{"compound": "rhombohedral CsRh3PbSe2", "space_group": "R-3m", "method": "DFT (r2SCAN)", "magnetic moment per atom [μ_B/atom]": 0.0}
{"compound": "orthorhombic Ta3WB3C", "space_group": "Cmcm", "method": "DFT (PBE)", "magnetic moment per atom [μ_B/atom]": 0.0}
{"compound": "trigonal PdAu2Ga6", "space_group": "P-3m1", "method": "DFT (r2SCAN)", "magnetic moment per atom [μ_B/atom]": 0.0}
{"compound": "tetragonal Pd5SbP", "space_group": "P4/mmm", "method": "DFT (r2SCAN)", "magnetic moment per atom [μ_B/atom]": 0.0}
{"compound": "orthorhombic Ni3Sn2", "method": "DFT (PBE)", "magnetic moment per atom [μ_B/atom]": 0.0}
{"compound": "trigonal CaCd2AsP", "space_group": "P-3m1", "method": "HSEsol", "magnetic moment per atom [μ_B/atom]": 0.0}
{"compound": "tetragonal Sr2YTaO6", "space_group": "I4/m", "method": "DFT (PBE)", "magnetic moment per atom [μ_B/atom]": 0.0}
{"compound": "trigonal Sc2CBrCl", "space_group": "P3m1", "method": "r2SCAN+rVV10", "magnetic moment per atom [μ_B/atom]": 0.0}
{"compound": "rhombohedral NaPdCrF6", "space_group": "R3", "method": "r2SCAN+U", "magnetic moment per atom [μ_B/atom]": 0.0}
{"compound": "monoclinic Hg(IO3)2", "space_group": "P2_1", "method": "r2SCAN+D4", "magnetic moment per atom [μ_B/atom]": 0.0}
{"compound": "tetragonal TiVIn2", "space_group": "P4/mmm", "method": "DFT (r2SCAN)", "magnetic moment per atom [μ_B/atom]": 0.0}
{"compound": "orthorhombic K2NaInAs2", "space_group": "Ibam", "method": "hybrid DFT (HSE06)", "magnetic moment per atom [μ_B/atom]": 0.0}